First-principles data

Compound	Symmetry	Case	Functional	Remark	Result
reaction SiIN(C(CH3)(NCH3))(CH3)* → Me-amd* + SiI* on Sc/Si-terminated ScSi(010) (axes c < a < b)	-	Me-amd: N,N'-dimethylacetamidinate	optB88-vdW//rev-vdW-DF2	not checked against measurements	ΔE$_{r}$ (each adsorbed species calculated separately) -1.35 eV
Hf(NH)Cl$_{2}$* + H* → Hf(NH)Cl* + HCl* on HfN(100) (Hf/N termination)	-	-	optB88-vdW//rev-vdW-DF2	the same calculation in rev-vdW-DF2 missed its lab check; the path's real top is probably higher; a lower minimum lies just before the saddle; only an estimate, as no saddle converged; a reactant or product has no intact minimum	reaction barrier referenced to the separately adsorbed reactants 2.96 eV
second transition state in the aqueous cleavage of the Si-C bond of Si(OSiH3)2(OH)-CH3 (a cluster model of a low-k organosilicate) by OH⁻ with N(CH3)4⁺	-	3 further explicit waters, etchant at 1 mol/L, its parts already together, associative path; at this point: Si-C breaks and H transfer	ωB97M-V/SMD//B3LYP-D4	-	Si–C(leaving group) Wiberg bond index 0.20; IAO charge on the central Si atom 1.87 e; IAO-derived partial atomic charge on the C being displaced -1.05 e
(111) surface of TiN with a full NH overlayer where the next nitrogen layer would lie	-	Cl atom (in BCl2; bonded to B; accepting 2 H bonds from N; one of 2 alike) of the adsorbed product of the step N-H* + BCl3 → N-BCl2* + HCl, surface coverage 1.08 nm⁻²	r2SCAN ΔSCF on r2SCAN+rVV10 geometries	not checked against measurements; an idealized termination; the product may have lower forms; the hole is probably overscreened in this small cell	BE(Cl 2p3/2) + Φ(adsorbate-free surface) − BE(Cl 2p3/2, Cl bonded to B in BCl$_{3}$ gas) -4.16 eV; Cl 2p3/2 BE shift due to final-state effects, referenced to Cl bound to B in BCl$_{3}$ vapor (WF of the adsorbate-free surface added to the BE) -2.12 eV
CH$_{3}$NC(CH$_{3}$)NCH* → CH$_{2}$NC(CH$_{3}$)NCH* + H* on Al/Ru-terminated RuAl(110)	-	-	harmonic transition-state theory on RPBE//rev-vdW-DF2	-	log10 k$_{fwd}$ (s⁻¹) at 200 °C 3.7; log10 k$_{fwd}$ (s⁻¹) at 300 °C 5.2; log10 k$_{fwd}$ (s⁻¹) at 400 °C 6.2; log10 k$_{b}$ (s⁻¹ per site, unit coverages) at 300 °C 6.8
amorphous In-Ga-Zn oxide (In:Ga:Zn = 3:1:1)	-	O atom (bonded to 1 In, 1 Ga and 1 Zn; 2.97 Å from the defect) at an O vacancy holding one H (charge -1; as H on metal; the missing O was bonded to 4 In; nearest metals In at 2.2 Å, In at 2.3 Å, In at 2.5 Å, In at 2.6 Å and Ga at 3.5 Å)	DFT (r2SCAN)	not checked against measurements; a learned potential made the glass; it may ionize in a larger cell; metals trap two of the electrons, and in HSE06 such forms are almost never as stable as charge +1; without the cell's charged background, about 0.2 eV higher per unit of positive charge; with the core hole its sign may differ	initial-state O 1s core-level shift (CLS) from the mean O binding energy in the defect-free film 0.07 eV; defect-induced initial-state shift in the O 1s binding energy of the same atom 0.33 eV
trigonal W$_{2}$C	P-31m	Bi diffusion via vacancies, W-site species + V_W pair, chemical-potential range cut off by elemental precipitation or spontaneous vacancies, stability against other compounds not imposed	optB86b-vdW on r2SCAN geometries	the same calculation in r2SCAN missed its lab check; diffusion in real samples may be far faster	activation energy of diffusion with equilibrium vacancies, W-rich 3.64 eV; activation energy of diffusion with equilibrium vacancies, C-rich 3.56 eV
the reactant complex of the gas-phase addition WOF4 + HCOOH → W(HCOO)(OH)F4	-	singlet	ωB97X-D3(BJ)	-	hydrogen–oxygen distance for the bond that the reaction cleaves 1.04 Å; Mayer bond order of the H–O bond broken in the reaction 0.79; W–O distance (bond formed in the reaction) 2.13 Å; W–O Mayer BO (bond made in the reaction) 0.50; H–O distance (bond formed in the reaction) 4.33 Å; H–O Mayer BO (bond made in the reaction) 0.00